## Sn4Os3O14 (space group Pmn21, no. 31)
DFT-r2SCAN results
compression modulus: 238 GPa

## Na3In2AlTe6 (space group I-42d, no. 122)
r²SCAN+rVV10 results
density ρ: 4.22 g/cc
decomposition energy (negative if stable): 18 meV per atom
cohesive energy Ec: 3.03 eV/atom

## hexagonal Ta2N (space group P-31m, no. 162)
DFT-r2SCAN results
shear modulus μ: 163 GPa
tensile modulus: 415 GPa
measured: Ta2N (P63/mmc): Young's modulus = 400 GPa (film, vacuum annealed at 600 C, on sapphire, nanoindentation)

## Mg9In14GeS32 (space group Cmm2, no. 35)
DFT-HSE06 results
calculated Eg: 2.22 eV

## MnP-type RuP
DFT-r2SCAN results
maximum local magnetic moment: 0.26 μB
Js: 0.00 T
magnitude of the spin polarization at the Fermi level: 0.00 %
energy advantage of parallel spin alignment over the best alternative arrangement: -8 meV per magnetic atom

## Ti16Ge8O47Te (space group P1), no spin
DFT-HSE06 results
calculated Eg: 3.25 eV

## Y3Ni2RhSb3(100) surface (space group Imm2, no. 44), without spin polarization
DFT-r2SCAN results
vacuum work function: 3.69 eV

## NiAu31Tl15PbSb2As2P28 (space group Pm, no. 6)
DFT (LDA) results
density ρ: 10.79 g/cc
decomposition energy (negative if stable): 39 meV per atom
electronic density of states at the Fermi level N(EF): 0.30 per eV per atom